intermetallic RhPd2Sn2 (Cmc21), 119Sn Mössbauer effect | r2SCAN | mean isomer shift against CaSnO3 or SnO2 1.60 mm/s
Sc2GaSn3 (I41/amd), 119Sn Mössbauer spectrum | r2SCAN | mean isomer shift against CaSnO3 or SnO2 2.11 mm/s
layered double perovskite La2CuSnO6, 119Sn Mössbauer effect | r2SCAN | mean isomer shift against CaSnO3 or SnO2 0.14 mm/s
intermetallic Ni6In2AlSn3 (Pmm2), 119Sn Mössbauer effect | r2SCAN | mean isomer shift against CaSnO3 or SnO2 1.87 mm/s
SrZnSn2 (P21/m), 119Sn Mössbauer spectrum | r2SCAN | mean isomer shift against CaSnO3 or SnO2 2.13 mm/s
intermetallic In4Sn4Bi3 (P-1), 119Sn Mössbauer effect | r2SCAN+rVV10 | mean isomer shift against CaSnO3 or SnO2 2.60 mm/s
intermetallic LaRhCuSn2 (P21/m), 119Sn Mössbauer effect | r2SCAN | mean isomer shift against CaSnO3 or SnO2 1.70 mm/s
yttrium silver tin selenide YAg2Sn3Se6 (C2/m), 119Sn Mössbauer effect | r2SCAN+rVV10 | mean isomer shift against CaSnO3 or SnO2 3.58 mm/s